According to PBEsol ΔSCF on r2SCAN geometries, Tc on Ga's site in CuAu-I ordered InGaAs2 (P-4m2) (In and Ga in alternate (001) planes (the real alloy is mostly random), charge 0, atom: As with 1 Tc at 2.40 Å, 1 Ga at 2.50 Å and 2 In at 2.65 Å, 2.4 Å from the defect) (remark: such values missed their lab check; one k-point can split like atoms by about 0.3 eV) has a core-level As 3d binding-energy shift (relative to the perfect crystal) of -0.11 eV. According to ωB97M-V/C-PCM//B3LYP-D4, OH⁻-mediated Si–Ge bond scission in the SiGe model cluster SiH2(GeH3)-GeH3 in water (6 extra explicit H2O, [etchant] = 1 M, associative pathway) (remark: this method missed its lab check; the change with temperature is unreliable; ωB97M-V's barriers for Ge and SiGe are far above those from measured etch rates) has a log10 of the Eyring rate per bond in s⁻¹ (80 °C, 1 mol/L of etchant) of 4.2. According to r2SCAN+rVV10 + harmonic transition-state theory on rescaled rev-vdW-DF2 geometries and vibrations, B diffusion into the Al-terminated Al3Ti(110) surface (1.4 B nm⁻², initial state: lowest-energy site ≤ 2.15 Å deep, final state: lowest-energy site 2.15–5 Å deep) (remark: not checked against measurements) has a log10 of the rate constant in s⁻¹ (200 °C) of -3.0, a log10 of the rate constant in s⁻¹ (300 °C) of -0.2 and a log10 of the rate constant in s⁻¹ (400 °C) of 1.8. According to HSE06 hybrid DFT, monoclinic (P21/c) ZrO2 with Eu on 6.25% of the cation sites and compensating vacancies on 1.56% of the O sites (stress-free, one quasi-random Zr30Eu2O63 cell) (remark: not checked against measurements) has a shortest edge of the pseudocubic cell of 5.189 Å, a middle edge of the pseudocubic cell of 5.210 Å and a longest edge of the pseudocubic cell of 5.353 Å. At the r2SCAN meta-GGA level, the Mn_i defect in rutile GeO2 shows a Bader charge of the Mn atom (defect charge +4) of 1.95 e, a Bader charge of the Mn atom (defect charge +3) of 1.76 e and a Bader charge of the Mn atom (defect charge +1) of 1.33 e. According to r2SCAN meta-GGA, Ge-doped InN (P63mc, 1.39% of In sites substituted, 4.5×10²⁰ cm⁻³) (periodically repeated neutral dopants, lattice constants fixed at the undoped r2SCAN values) (remark: not checked against measurements) has a change from spin-orbit coupling in the Fermi level's depth in the band (undoped host with as many electrons in rigid bands) of -0.003 eV. At the HSE06 hybrid DFT level, the Sb_Si–Te_Si complex in Si (charge 0, spin 1/2, about C3v symmetry, nucleus: Si with 4 Si at 2.34 to 2.36 Å, 5.75 Å from the atom with the most spin, mean of 3 alike) (remark: the cell is far too small for this state; the isotropic part lacks core polarization) shows an isotropic ²⁹Si hyperfine coupling a of -21.7 MHz and an axial ²⁹Si hyperfine coupling b (A∥ = a + 2b) of -0.33 MHz. According to DD-PBE0 on HSE06 geometries, the C_O–N_O complex in baddeleyite (ZrO2) (charge 0, spin 1/2, on the O site with 4 Zr at a mean 2.21 Å and the O site with 3 Zr at a mean 2.09 Å, about C1 symmetry, nucleus: Zr with 6 O at 2.07 to 2.31 Å and 1 C at 2.41 Å, 3.69 Å from the atom with the most spin) (remark: this charge is never the stable one; the isotropic part is numerically unsure by about 3 MHz; the isotropic part lacks core polarization) has an isotropic ⁹¹Zr hyperfine coupling a of -6.73 MHz. According to r2SCAN with a full core hole, an O atom (neighbours Zn at 1.85 Å (which has 3 O), Zn at 1.93 Å (4 O), In at 2.04 Å (4 O); 2.91 Å from the defect) at an O vacancy (charge 0; the missing O was bonded to 1 In and 1 Ga; nearest metals In at 1.6 Å, Ga at 1.6 Å, In at 3.2 Å, Zn at 3.6 Å and Ga at 3.8 Å) in low-density a-InGaZnO4 model with ρ = 4.75 g·cm⁻³ (remark: such values missed their lab check; a learned potential made the glass) has a shift of the onset of the O K-edge absorption (relative to the same atom without the defect) of 0.03 eV and a shift of the centroid of the O K-edge absorption (relative to the same atom without the defect) of -0.13 eV. At the r2SCAN+rVV10 level, the band of the symmetric C-H stretch of CH2 bonded to C and Zn (one mode per cell) at the reacting site before the step ZnEt* → Zn* + Et* (earlier: ZnEt2 dissociates at its bond to Et) on bare Ru(0001) (1.0 nm² cell) shows a mean length of the stretching bonds of 1.096 Å and a Cartesian force constant between the bond's two atoms (along the bond) of 29.4 eV/Å². According to LAK on r2SCAN geometries, an O atom (bonded to 4 In; 3.45 Å from the defect) at interstitial H (charge -1; as a hydroxyl; nearest metals Zn at 2.5 Å, In at 2.6 Å, In at 2.6 Å, In at 2.7 Å and In at 3.1 Å) in amorphous oxide of In and Zn in the atomic ratio 5:1 (remark: such values missed their lab check; a learned potential made the glass; it may ionize in a larger cell; metals trap two of the electrons, and in HSE06 such forms are almost never as stable as charge +1; includes a lasting rearrangement of the glass) has a quadrupole coupling C_Q of ¹⁷O of 2.22 MHz. According to ωB97M-V/SMD//B3LYP-D4, the third transition state of the Sc-O cleavage reaction in the aqueous etching of Sc2O3 by H3PO4 (modeled with the ScCl2(H2O)-OSc(OH)2(H2O) cluster) (3 further explicit waters, etchant at 1 mol/L, a path on which the metal first binds the new group; at this point: Sc-O breaks) has a Sc-O Wiberg bond order (bond to the leaving group) of 0.05, an intrinsic atomic orbital charge on the central Sc of 1.16 e and an intrinsic atomic orbital charge on the leaving O of -0.69 e. At the r2SCAN on HSE06 geometries level, the N_O–N_O complex in HfZrO4 (#7) (polar orthorhombic phase, Hf and Zr in alternate (001) planes, charge -1, spin 1/2, on the O site with 2 Hf and 1 Zr at a mean 2.11 Å and the O site with 2 Hf and 2 Zr at a mean 2.19 Å, about C1 symmetry, nucleus: N with 2 Hf at 2.10 to 2.17 Å and 1 Zr at 2.21 Å, part of the defect and with the most spin) (remark: this charge is never the stable one) shows a quadrupole coupling eQVzz/h of ¹⁴N of 5.72 MHz and a net spin on the atom (in its Voronoi cell) of 0.793 electrons. At the PBEsol ΔSCF on r2SCAN geometries level, the Al_Si–O_C complex in 4H-SiC (#186) (4H polytype, charge -1, on the Si site with 4 C at 1.88 to 1.89 Å and the C site with 4 Si at 1.88 to 1.90 Å, atom: Si with 1 O at 1.75 Å and 3 C at 1.86 to 1.89 Å, 1.8 Å from the defect) (remark: such values missed their lab check; the frozen core may make Si's shifts 10 to 20% too large) shows a core-level Si 2p binding-energy shift (relative to the same site in the perfect crystal) of 0.36 eV and a core-level Si 2p binding-energy shift (relative to the mean over Si's sites in the perfect crystal) of 0.34 eV. At the RPBE//r2SCAN+rVV10 level, the reaction O-Sn(NMe2)(OH)2* + H2O → O-Sn(OH)3* + HNMe2 (co-reactant's ligand exchange; following O-H* + Sn(NMe2)4 → O-Sn(NMe2)3* + HNMe2 and then O-Sn(NMe2)3* + H2O → O-Sn(NMe2)2(OH)* + HNMe2 and then O-Sn(NMe2)2(OH)* + H2O → O-Sn(NMe2)(OH)2* + HNMe2; the grafted Sn is bonded to one O of the surface) on α-cristobalite SiO2(101) with 4.9 single silanols per nm² (1.63 nm² cell) (remark: not checked against measurements) shows an adsorption energy before reaction (negative if bound) of -0.17 eV, a reaction energy (from the separated reactants to the separated products) of -0.24 eV, a reaction energy (from the separated reactants to the adsorbed products, before desorption) of -0.72 eV and a desorption energy of the gaseous product of 0.48 eV. According to r2SCAN on HSE06 geometries, Ca on Y's site next to N on O's site in cubic Y2O3 (Ia-3) (charge -1, spin 1/2, on the Y site with 6 O at a mean 2.28 Å, about C1 symmetry, nucleus: N with 3 Y at 2.27 to 2.34 Å and 1 Ca at 2.51 Å, part of the defect and with the most spin) has a quadrupole coupling eQVzz/h of ¹⁴N of 6.42 MHz and a net spin on the atom (in its Voronoi cell) of 0.864 electrons. According to DFT (PBEsol), interstitial O at the coincidence interface of C54 TiSi2(001) with bcc Ta(110) (1 solute atom per 1.18 nm², 6:15 surface cell match, 10.7° rotation, Ta strained by 1.6% and 0.2%, a < b < c setting) (remark: the same calculation in r2SCAN missed its lab check; an idealized interface, with no sites tried inside the Ta; the conductor would break within itself first) has a Rice-Wang change in the work of separation per solute atom (negative if embrittling) (solute on the TiSi2 fracture surface) of -0.45 eV. According to HSE06 hybrid DFT, the Ge_La–v_O complex in hexagonal La2O3 (#164) (charge 0, spin 1/2, on the O site with 4 La at a mean 2.39 Å, about Cs symmetry, nucleus: Ge with 2 O at 1.91 Å, part of the defect and with the most spin) (remark: this charge is never the stable one; the isotropic part lacks core polarization) has a principal ⁷³Ge hyperfine value (smallest in size) of 23.8 MHz, a principal ⁷³Ge hyperfine value (middle in size) of 26.3 MHz and a principal ⁷³Ge hyperfine value (largest in size) of -48.4 MHz. At the TASK on r2SCAN geometries level, InSb (F-43m) with Mg on 3.12% of the In sites (4.5×10²⁰ cm⁻³) (periodic array of neutral dopants, at the undoped r2SCAN+rVV10 lattice, no spin-orbit coupling) (remark: not checked against measurements) shows a Fermi level below the valence band edge of 0.203 eV and a Fermi level below the conduction band edge of 0.688 eV. At the r2SCAN+rVV10 level, the reaction Al(OiPr)* + F* + iPrOH(g) → Al(OiPr)2* + HF(g) at a top Al atom (originally bonded to 5 F) on α-AlF3(01-12), five-coordinated site (1.92 nm² surface cell) (remark: not checked against measurements; a state may be metastable) shows a reaction energy of the ligand's uptake of 1.02 eV. According to RPBE + harmonic transition-state theory on rescaled r2SCAN geometries and vibrations, migration of the bromine interstitial in TiSi (#62) (in its stable configuration Br displaces Si and occupies its site, along [010], where diffusion is fastest) (remark: not checked against measurements; the lowest interstitial has a host atom off its site, which may take a high barrier to reach; in the undisturbed crystal it would dissolve less, bind to vacancies more strongly and perhaps move faster; the small cell strains the interstitial, raising its energy; the small cell strains the saddle, raising its energy; one saddle of the network is mostly a move of host atoms, with an assumed prefactor; most of the impurity would be trapped at vacancies, so a measured diffusivity would be lower; reaching this path from the most stable site may cost more) has a log10 of the diffusivity in m²/s (100 °C) of -25.6, a log10 of the diffusivity in m²/s (400 °C) of -17.4, a log10 of the diffusivity in m²/s (800 °C) of -13.6, an activation energy of diffusion (Arrhenius slope at 400 °C) of 1.37 eV and a log10 of the diffusion prefactor D0 in m²/s (400 °C) of -7.1. According to rev-vdW-DF2, Ir(CH2CHCH2)3(ads) → Ir(CH2CHCH2)2(CH2CCH2)(ads) + H(ads) on Ir(111) at a CH2CHCH2 precoverage of 1.9 nm⁻² (surface cell area 1.61 nm²) (remark: this method missed its lab check on clean surfaces' barriers; it binds differently on the clean surface) has an energy of the transition state less that on the clean surface, both relative to the gas of 0.32 eV. At the r2SCAN meta-GGA level, a hydroxyl's O at interstitial H (charge -1; with two electrons trapped on metals) in amorphous In-Ga-Zn oxide (In:Ga:Zn = 1:1:2) (remark: such values missed their lab check; a learned potential made the glass; most sites may ionize in a larger cell; some sites aren't minima in HSE06; most sites include a lasting rearrangement of the glass; most sites are probably less stable than at charge +1) shows a size of the quadrupole coupling C_Q of ¹⁷O (mean over the 12 sites where it's bonded to 1 In and 2 Zn) of 5.37 MHz and a size of the quadrupole coupling C_Q of ¹⁷O (mean over the 4 sites where it's bonded to 3 Zn) of 4.73 MHz. At the r2SCAN meta-GGA level, a Ga atom (bonded to 4 O; 3.85 Å from the defect) at an O vacancy (charge +2; the missing O was bonded to 3 Ga; nearest metals Ga at 1.9 Å, Ga at 2.4 Å, Ga at 2.7 Å, Ga at 3.0 Å and Ga at 3.2 Å) in non-crystalline Ga2O3 (remark: such values missed their lab check; a learned potential made the glass) shows a quadrupole coupling C_Q of ⁷¹Ga of 14.5 MHz and a field-gradient asymmetry η of 0.80. At the HSE06 hybrid DFT level, Mg on C's site next to a vacancy of C in C (Fd-3m) (charge -3, spin 1/2, about Ci symmetry, nucleus: C with 4 C at 1.53 to 1.55 Å, 4.45 Å from the atom with the most spin, mean of 2 alike) shows an isotropic ¹³C hyperfine coupling a of 8.98 MHz, an axial ¹³C hyperfine coupling b (A∥ = a + 2b) of 1.42 MHz, a net spin on the atom (in its Voronoi cell) of 0.010 electrons, a net s spin on the atom (in its PAW sphere) of 0.001 electrons and a net p spin on the atom (in its PAW sphere) of 0.007 electrons. At the r2SCAN+rVV10 level, the etch step (*N)2(*NH)SiH + HF(g) → (*N)(*NH)SiHF + *NH (HF breaking the Si-N back bond (to *N)) on β-Si3N4(0001) with surface Si-H and NH densities of 6.0 and 6.0 nm⁻² (1.50 nm² surface cell) (remark: charges from the smooth valence density) shows a total Bader charge of the atoms that came from the gas (with the products adsorbed) of -0.45 e. According to r2SCAN meta-GGA, B at the coincidence interface of Cu(111) with Ta-terminated trigonal Ta2N(0001) (substituting on the most compressed Cu site, one solute atom per 0.72 nm², matched at 13:9 surface cells, rotated by 13.9°, Ta2N strained by -1.2% and -1.2%) (remark: not checked against measurements; an idealized interface, with no sites tried inside the Ta2N) has a segregation energy from an interstitial site in bulk Cu (negative if bound) of -1.56 eV. At the r2SCAN meta-GGA level, t-Hf0.5Zr0.5O2:Zn (P42/nmc) with 3.12% Zn on the cation sublattice and 1.56% charge-compensating V_O on the O sublattice (on a (001) polar-phase template at +2% epitaxial strain, in its own energetically favored orientation, one Zr16Hf15ZnO63 quasirandom configuration) (remark: the same calculation in r2SCAN+rVV10 missed its lab check; the tetragonal cell is distorted, and is tetragonal only on average) shows an energy relative to the polar Pca21 film of 24.9 meV per formula unit. According to HSE06 on r2SCAN geometries, an extra Ag atom in fluorosilicate glass (SiOF) with 7% F (net charge 0, mean of per-cell minimum-energy sites) (remark: not checked against measurements; the glass is a bond-switching model) has a solution energy (against a free Ag atom) of 0.11 eV. At the harmonic transition-state theory on r2SCAN+rVV10//rev-vdW-DF2 level, Al(CH3)2Cl_ad → Al(CH3)Cl_ad + CH3_ad on Ta-precovered Al3Ta(110) (Al-term., 17.9 Ta_ad/nm²) (surface cell area 1.4 nm²) (remark: the same calculation in rev-vdW-DF2 missed its lab check on clean surfaces' barriers; no saddle, as the path falls straight to the products; may be too fast, as any rise to the separated fragments isn't counted; further bonds break past the saddle) shows a log10 of the reaction probability per collision from the gas (300 °C) of 0.0. According to r2SCAN with a full core hole, an O atom (of a hydroxyl; neighbours Zn at 2.07 Å (which has 4 O), In at 2.12 Å (5 O); H at 0.974 Å; 0.97 Å from the defect) at interstitial H (charge +1; as a hydroxyl; nearest metals Zn at 2.4 Å, Zn at 2.5 Å, In at 2.6 Å, Ga at 2.6 Å and In at 2.7 Å) in amorphous In-Ga-Zn oxide (In:Ga:Zn = 1:3:2) (remark: such values missed their lab check; a learned potential made the glass) has a shift of the onset of the O K-edge absorption (relative to the same atom without the defect) of 1.44 eV and a shift of the centroid of the O K-edge absorption (relative to the same atom without the defect) of 0.35 eV. According to transition-state theory with Eckart tunneling on PW6B95-D3(BJ)//ωB97X-D3(BJ), the gas-phase oxidative addition Ru(chd)(CO)2 + H2S → RuH(chd)(SH)(CO)2 (chd: 1,3-cyclohexadiene) (remark: the same calculation in ωB97M-V missed its lab check on rates; overstated, as the saddle lies below the reactants; may be far slower at low pressure) has a log10 of the rate constant in cm³ molecule⁻¹ s⁻¹ (100 °C, high-pressure limit) of -11.6, a log10 of the rate constant in cm³ molecule⁻¹ s⁻¹ (200 °C, high-pressure limit) of -12.1, a log10 of the rate constant in cm³ molecule⁻¹ s⁻¹ (300 °C, high-pressure limit) of -12.4 and a log10 of the rate constant in cm³ molecule⁻¹ s⁻¹ (400 °C, high-pressure limit) of -12.6.